crystal	system	method	remark	Ti 2p3/2 core-level shift with respect to the substrate line [eV]
bare, unpassivated (100) TiN	surface Ti atom (bonded to 5 N, and to C of the adsorbate; 0.1 Å below the adsorbate-free surface's top heavy atom) beside intact adsorbed CH2, adsorbate coverage of 0.86 per nm²	RPBE ΔSCF on r2SCAN+rVV10 geometries	its lab check passed, but had no case like this	0.11
bare anatase-phase TiO<sub>2</sub> (101) substrate	surface Ti atom (bonded to 5 O, and to N of the adsorbate; 0.7 Å below the adsorbate-free surface's top heavy atom) beside intact adsorbed benzotriazole, adsorbate coverage of 0.86 per nm²	HSE06 ΔSCF on r2SCAN+rVV10 geometries	its lab check passed, but had no case like this; less sure, as electrons probably drifted into a level that the hole pulls down; less sure for a transition metal in a compound	-0.02